First-principles data

La2Zn17 (R-3m) by RPBE (remark: +1.95 eV on another face) -> adsorption energy of H less that of S by RPBE 1.56 eV